First-principles data

harmonic transition-state theory on RPBE//rev-vdW-DF2 gives CH<sub>3</sub>O* → CH<sub>3</sub>* + O* on Al/Rh-terminated RhAl(110) a log10 of the forward rate constant in s⁻¹ at 200 °C of -1.1, a log10 of the forward rate constant in s⁻¹ at 300 °C of 1.4, a log10 of the forward rate constant in s⁻¹ at 400 °C of 3.1 and a 300 °C reverse rate constant per site at unit coverages, log10(k/s⁻¹) of -0.8. harmonic transition-state theory on optB88-vdW//rev-vdW-DF2 predicts that the elementary step SiCl<sub>4</sub>* → SiCl<sub>3</sub>* + Cl* on the Si-terminated (011) surface of IrSi (axes b < a < c) (remark: the same calculation in rev-vdW-DF2 missed its lab check on barriers) has a log10 of the forward rate constant in s⁻¹ at 200 °C of 3.2, a log10 of the forward rate constant in s⁻¹ at 300 °C of 4.8, a log10 of the forward rate constant in s⁻¹ at 400 °C of 6.0, a 300 °C reverse rate constant per site at unit coverages, log10(k/s⁻¹) of -8.8 and a log₁₀ of the surface reaction probability per collision from the gas phase at 300 °C of -6.4. harmonic transition-state theory on rev-vdW-DF2 predicts that the surface reaction CHCHCHCHCHO(ads) + O(ads) → CHCCHCHCHO(ads) + OH(ads) on Mo(110) (remark: this method missed its lab check on barriers) has a log10 of the forward reaction rate per site in s⁻¹ at unit coverages and 200 °C of -2.3, a log10 of the forward reaction rate per site in s⁻¹ at unit coverages and 300 °C of 0.5, a log10 of the forward reaction rate per site in s⁻¹ at unit coverages and 400 °C of 2.5 and a 300 °C reverse rate constant per site at unit coverages, log10(k/s⁻¹) of 3.8. harmonic transition-state theory on RPBE//rev-vdW-DF2 gives Co(CO)<sub>3</sub>(NO)* dissociation to Co(CO)<sub>2</sub>(NO)* + CO* on CoSi<sub>2</sub>(111)-Si (remark: the saddle is mainly another motion than the bond's breaking; a reactant or product has no intact minimum; the reactant is unbound in this method, so this means little) a log10 of the forward rate constant in s⁻¹ at 200 °C of 2.5, a log10 of the forward rate constant in s⁻¹ at 300 °C of 4.2 and a log10 of the forward rate constant in s⁻¹ at 400 °C of 5.4.